wurtzite ZnO (P63mc) | PET-OMAD-S (machine-learned potential) | energy relative to the P42/mnm structure -31.57 meV/atom